Compound; Space group; Case; Functional; Remark; Result
zinc-blende SiGe; F-43m; vacancy of Ge next to a vacancy of Si, an ordered alloy, charge -3, spin 1/2, about C1 symmetry, nucleus: Ge with 3 Si at 2.42 to 2.45 Å, 3.41 Å from the atom with the most spin; DD-PBE0 on HSE06 geometries; "sensitive to the k-mesh; the isotropic part lacks core polarization"; "isotropic ⁷³Ge hyperfine coupling a -108 MHz; axial ⁷³Ge hyperfine coupling b (A∥ = a + 2b) -4.98 MHz"
unimolecular decomposition of WO2F2(g) to WO2F(g) and F(g); -; -; CCSD(T)//ωB97X-D3(BJ); not checked against measurements; bond dissociation energy at 0 K 6.02 eV
CuAl2; I4/mcm; (211) surface, outer planes as cut: Al/Cu/Cu/Al at depths of 0.0/0.2/1.4/1.6 Å, axes: 6.0 × 6.0 × 4.9 Å; rev-vdW-DF2; "not checked against measurements; the surface reconstructs far from this termination"; "surface energy (at mid-range chemical potentials) 1.71 J/m2; surface energy (Al-poor limit) 1.70 J/m2; surface energy (Al-rich limit) 1.72 J/m2"
N(CH3)2 adsorbed on Al/Ni-terminated NiAl(110); -; surface cell area 0.94 nm²; rev-vdW-DF2; not checked against measurements; "mean formation energy per adsorbate (1.1 per nm², against CH4(g), NH3(g) and H2(g)) 1.47 eV; mean formation energy per adsorbate (2.1 per nm², against CH4(g), NH3(g) and H2(g)) 1.51 eV; mean formation energy per adsorbate (3.2 per nm², against CH4(g), NH3(g) and H2(g)) 1.53 eV; mean formation energy per adsorbate (4.3 per nm², against CH4(g), NH3(g) and H2(g)) 1.57 eV; mean formation energy per adsorbate (5.3 per nm², against CH4(g), NH3(g) and H2(g)) 1.73 eV"